Calculated properties

Compound	System	Functional	Remark	⁷¹Ga quadrupolar coupling constant C_Q [MHz]	EFG asymmetry parameter η
InGaZnO4 quenched into the amorphous state at 3 K ps⁻¹	Ga atom (neighbours O at 1.81, 1.85, 1.87 and 1.87 Å; nearest metal Zn at 2.80 Å; 2.29 Å from the defect) at an O vacancy (charge +2; the missing O was bonded to 2 In, 1 Ga and 1 Zn; nearest metals In at 2.0 Å, Zn at 2.1 Å, Ga at 2.3 Å, In at 2.8 Å and In at 2.8 Å)	HSE06 on r2SCAN geometries	such values missed their lab check; a learned potential made the glass; includes a lasting rearrangement of the glass	16.5	0.48